Calculated properties

| Formula | Symmetry | Case | Method | Outer atoms move out from slab middle (Hg) [Å] |
|---|---|---|---|---|
| SrHg3 | P63/mmc | (10-10) surface, ending in 2 Hg over Hg | r²SCAN | -0.03 |